Simulation summary

Task: estimate the hybrid DFT (HSE06) result for Fe2N [P-3m1].
Answer: calculated band-gap energy 0.00 eV

Task: estimate the hybrid DFT (HSE06) result for Ba2CoZnO2S2 [P3m1, #156] (constrained to the Sr2CoZnO2S2 lattice).
Answer: calculated band-gap energy 2.96 eV

Task: estimate the DFT (LDA) result for Au2In2Bi [P3m1] (on the lattice of Au2In2Sb).
Answer: calculated band-gap energy 0.00 eV

Task: estimate the CAM-B3LYP result for Na2H11PO8 [Pmn21, #31] (-1.5% uniaxial strain parallel to [100]).
Answer: calculated band-gap energy 10.38 eV